DFT results

Within r²SCAN, the intrinsic stacking fault on (111) in ZnTe [F-43m] (under 3% compressive strain along the plane's normal, counting the work against that constant stress) is found to have a normal displacement across the fault (positive for expansion) of 0.05 Å and a change in electron potential energy across the fault in the direction of the cation face of -0.024 eV.

Within r²SCAN, the midpoint of the slip by 1/6[11-2] on (111) in a random fcc Cu0.75Pd0.25 alloy (without segregation) (remark: rough) is found to have a rigid-body expansion along the fault-plane normal of 0.05 Å.

The coherent twin boundary on (111) in BAs [F-43m] (a rotation twin) was studied in r²SCAN, where its normal displacement across the fault (positive for expansion) equals 0.021 Å and its change in electron potential energy across the fault in the direction of the cation face equals -0.027 eV.

Within r²SCAN, the (0001) lamella of four cubic-stacked layers in GaP [P6<sub>3</sub>mc] (for the two interfaces together) is found to have a normal displacement across the fault (positive for expansion) of -0.069 Å and a change in electron potential energy across the fault in the direction of the cation face of 0.012 eV.

the generalized stacking fault at half of the 1/6[11-2] displacement on (111) in a random fcc Al<sub>0.917</sub>Zn<sub>0.083</sub> alloy (solute atoms not allowed to segregate) was studied in r²SCAN (remark: rough), where its rigid-body expansion along the fault-plane normal equals 0.12 Å.

The intrinsic stacking fault on (111) in Si [Fd-3m] (under 2% tensile biaxial strain in the plane) was studied in r²SCAN, where its normal displacement across the fault (positive for expansion) equals 0.055 Å.

Within r²SCAN, the (0001) lamella of four cubic-stacked layers in InP [P6<sub>3</sub>mc] (for the two interfaces together) is found to have a normal displacement across the fault (positive for expansion) of -0.035 Å and a change in electron potential energy across the fault in the direction of the cation face of -0.055 eV.

The SISF on (111) in Al<sub>3</sub>Sc [Pm-3m] (fault vector 1/3[-1-12], 2% in-plane biaxial compressive strain) was studied in r²SCAN (remark: rough), where its normal displacement across the fault (positive for expansion) equals -0.03 Å.

The ISF lying in the (111) plane of Rh [Fm-3m] (ε<sub>⊥</sub> = +3% (tension positive), energies as enthalpies at the resulting constant normal stress) was studied in r²SCAN (remark: rough), where its normal displacement across the fault (positive for expansion) equals 0.02 Å.

The (0001) I2 intrinsic stacking fault in InN [P6<sub>3</sub>mc] (p = 2×10²⁰ cm⁻³) was studied in r²SCAN, where its normal displacement across the fault (positive for expansion) equals 0.039 Å.

Within r²SCAN, the coherent twin boundary on (111) in Ru [Fm-3m] (under 2% compressive biaxial strain in the plane) (remark: rough) is found to have a normal displacement across the fault (positive for expansion) of -0.04 Å.

Within r²SCAN, the intrinsic stacking fault on (111) in GaSb [F-43m] (under 3% tensile strain along the plane's normal, counting the work against that constant stress) is found to have a normal displacement across the fault (positive for expansion) of 0.018 Å and a change in electron potential energy across the fault in the direction of the cation face of -0.019 eV.

the I2 intrinsic stacking fault on (0001) in a random hcp Ru<sub>0.917</sub>Ta<sub>0.083</sub> alloy (solute atoms not allowed to segregate) was studied in r²SCAN (remark: rough), where its rigid-body expansion along the fault-plane normal equals 0.08 Å.

the I2 intrinsic stacking fault on (0001) in a random hcp Ru<sub>0.667</sub>Rh<sub>0.333</sub> alloy (solute atoms not allowed to segregate) was studied in r²SCAN (remark: rough), where its rigid-body expansion along the fault-plane normal equals 0.08 Å.

The ISF lying in the (111) plane of Au [Fm-3m] (biaxially compressed by 2% in the plane) was studied in r²SCAN (remark: rough), where its normal displacement across the fault (positive for expansion) equals 0.02 Å.

the intrinsic SF on (111) in random-alloy ZB InP<sub>0.25</sub>As<sub>0.75</sub> (solute atoms not allowed to segregate) was studied in r²SCAN, where its rigid-body expansion along the fault-plane normal equals 0.02 Å.

The coherent twin boundary with (111) as the twin plane in BeTe [F-43m] (rotation-type twin) was studied in r²SCAN, where its normal displacement across the fault (positive for expansion) equals 0.019 Å and its change in electron potential energy across the fault in the direction of the cation face equals -0.021 eV.

Within r²SCAN, the coherent twin boundary with (111) as the twin plane in Al [Fm-3m] (ε<sub>∥</sub> = +2% (biaxial, in-plane, tension positive)) (remark: rough) is found to have a normal displacement across the fault (positive for expansion) of 0.03 Å.

Within r²SCAN, the extrinsic stacking fault on (111) in Pb [Fm-3m] (remark: rough) is found to have a normal displacement across the fault (positive for expansion) of 0.03 Å.

The (0001) I2 intrinsic stacking fault in GaN [P6<sub>3</sub>mc] (ε<sub>∥</sub> = +2% (biaxial, in-plane, tension positive)) was studied in r²SCAN, where its normal displacement across the fault (positive for expansion) equals 0.015 Å and its change in electron potential energy across the fault in the direction of the cation face equals -0.256 eV.

the I2 intrinsic stacking fault on (0001) in a random hcp Ru<sub>0.667</sub>W<sub>0.333</sub> alloy (solute atoms not allowed to segregate) was studied in r²SCAN (remark: rough), where its rigid-body expansion along the fault-plane normal equals 0.04 Å.

Within r²SCAN, the inclusion of four cubically stacked layers on (0001) in Y [P63/mmc] (both faces together) (remark: rough) is found to have a normal displacement across the fault (positive for expansion) of 0.24 Å.

The extrinsic stacking fault on (0001) in CdS [P63mc] was studied in r²SCAN, where its normal displacement across the fault (positive for expansion) equals 0.017 Å and its change in electron potential energy across the fault in the direction of the cation face equals -0.118 eV.

Within r²SCAN, the SISF on (111) in Pt<sub>3</sub>Ti [Pm-3m] (one half-crystal displaced by 1/3[-1-12] relative to the other) (remark: rough) is found to have a normal displacement across the fault (positive for expansion) of 0.01 Å.

Within r²SCAN, the SISF on (111) in Cu<sub>3</sub>Au [Pm-3m] (fault vector 1/3[-1-12], 2% in-plane biaxial tensile strain) (remark: rough) is found to have a normal displacement across the fault (positive for expansion) of 0.01 Å.

The ISF lying in the (111) plane of Pt [Fm-3m] (ε<sub>⊥</sub> = +3% (tension positive), energies as enthalpies at the resulting constant normal stress) was studied in r²SCAN (remark: rough), where its normal displacement across the fault (positive for expansion) equals 0.10 Å.

The (110) SF in WSi<sub>2</sub> [I4/mmm] (fault vector 1/4[1-11], 3% tensile strain normal to the plane, including work against the constant stress) was studied in r²SCAN (remark: rough), where its normal displacement across the fault (positive for expansion) equals -0.02 Å.

Within r²SCAN, the antiphase boundary on (110) in InAs [F-43m] (after sliding sideways from the ideal structure, under 2% compressive biaxial strain in the plane) is found to have a normal displacement across the fault (positive for expansion) of 0.041 Å.

Within r²SCAN, the antiphase boundary on (110) in CoAl [Pm-3m] (with a shift of 1/2[1-11], after sliding sideways from the ideal structure, under 2% tensile biaxial strain in the plane) (remark: rough) is found to have a normal displacement across the fault (positive for expansion) of 0.17 Å.

The midpoint of the 1/6[11-2](111) slip path in Cu [Fm-3m] (supercell of reduced length) was studied in r²SCAN (remark: rough), where its normal displacement across the fault (positive for expansion) equals 0.06 Å.

Within r²SCAN, the coherent twin boundary with (111) as the twin plane in GaAs [F-43m] (rotational twin, n-type, carrier concentration 10×10^20 cm^-3) is found to have a normal displacement across the fault (positive for expansion) of -0.004 Å.

The I2 stacking fault on (0001) in ZnO [P63mc] (with 2×10²⁰ free electrons per cm³) was studied in r²SCAN, where its normal displacement across the fault (positive for expansion) equals 0.025 Å.